Computed values

DD-RSH-CAM+SOC run on SrI2 in P-62m, at the lattice parameters of BaI2 finished: calculated direct band gap = 4.515 eV
r2SCAN+D3(BJ)-ATM run on Pt2TiS2Se4 in P3m1, (0001) in-plane biaxial strain of -1% (remark: doubtful: the gap is so narrow that the bands may be crossed or inverted) finished: calculated direct band gap = 0.292 eV
GGA-PBEsol run on LiSb3O4Br2 in Amm2 finished: calculated direct band gap = 2.460 eV
DD-RSH-CAM run on TlK2AsCl6 in R3, (11-20) in-plane biaxial strain of +1.6% (remark: doubtful: the cells may differ in a second way, such as a distortion that only some of them made, so their differences needn't come from the stated change) finished: calculated direct band gap = 4.320 eV